DFT results

DFT (r2SCAN) run on ScTaN2 [P63/mmc], neutral N vacancy, N-rich finished: E_form = 4.58 eV